Computed values

Rb2PbCd2Te4 (C2/m), on the lattice of Rb2PbCd2Se4
functional: DFT (PBEsol)
lowest optical phonon at the zone centre (negative if imaginary): 40.84 cm⁻¹

tetragonal IrPtSn₄ (P4/mmm, #123), (001) in-plane biaxial strain of +1.6%
functional: DFT (PBEsol)
lowest optical phonon at the zone centre (negative if imaginary): 82.78 cm⁻¹

PtRh (R-3m)
functional: DFT-LDA
lowest optical phonon at the zone centre (negative if imaginary): 127.7 cm⁻¹

cubic ZrZnNi₄ (F-43m, #216), under an applied pressure of 2.5 GPa
functional: HSE06 hybrid DFT
lowest optical phonon at the zone centre (negative if imaginary): 86.72 cm⁻¹

NaLi3ZrSe4 (P-43m)
functional: WC
lowest optical phonon at the zone centre (negative if imaginary): 55.50 cm⁻¹

rhombohedral Pt₂Au₃ (R-3m, #166), (0001) biaxial strain, ε∥ = +2%, ε⊥ = 0
functional: DFT (PBEsol)
lowest optical phonon at the zone centre (negative if imaginary): 32.41 cm⁻¹

rhombohedral Ba₃NiO₄ (R-3c, #167), under uniaxial strain of -2.4% in the [11-20] direction
functional: HSE06 hybrid DFT
lowest optical phonon at the zone centre (negative if imaginary): -622.7 cm⁻¹

MoPt3 (R-3m)
functional: HSE06 hybrid DFT
lowest optical phonon at the zone centre (negative if imaginary): 52.50 cm⁻¹

orthorhombic Ga₅Al₃Sb₄As₄ (Amm2, #38), under uniaxial strain of -3% in the [100] direction
functional: DFT (PBEsol)
lowest optical phonon at the zone centre (negative if imaginary): 45.35 cm⁻¹

tetragonal Ir₂RhPt (I-4m2, #119)
functional: DFT (PBEsol)
lowest optical phonon at the zone centre (negative if imaginary): 138.1 cm⁻¹
resistivity from phonons at 300 K (in the basal plane): 6.718 μΩ cm
resistivity from phonons at 300 K (along c): 11.18 μΩ cm
electron-phonon coupling constant λ: 0.365
electrons' mean free path at 300 K: 7.070 nm

tetragonal CaMg₂NSb (P4/mmm, #123)
functional: PET-OMat-S+D3(BJ) (machine-learned potential)
lowest optical phonon at the zone centre (negative if imaginary): 85.19 cm⁻¹

monoclinic MgAgGaTe₃ (Cm, #8)
functional: PET-MAD-S 1.6 (machine-learned potential)
lowest optical phonon at the zone centre (negative if imaginary): 36.99 cm⁻¹
mean lattice thermal conductivity at 300 K: 2.816 W/(m K)
mean lattice thermal conductivity at 300 K with a single isotope of each element: 2.848 W/(m K)

KCaScF6 (P-6)
functional: HSE06 hybrid DFT
lowest optical phonon at the zone centre (negative if imaginary): 70.03 cm⁻¹

monoclinic CuCdAlTe₃ (Cm, #8)
functional: r2SCAN meta-GGA
lowest optical phonon at the zone centre (negative if imaginary): 42.05 cm⁻¹
mean lattice thermal conductivity at 300 K: 5.613 W/(m K)
mean lattice thermal conductivity at 300 K with a single isotope of each element: 5.700 W/(m K)

chalcopyrite zinc silicon phosphide (I-42d, #122)
functional: r2SCAN meta-GGA
lowest optical phonon at the zone centre (negative if imaginary): 109.3 cm⁻¹

tetragonal Sr₅Sb₂OTe (P4/mmm, #123)
functional: SevenNet-0 (machine-learned potential)
lowest optical phonon at the zone centre (negative if imaginary): 20.76 cm⁻¹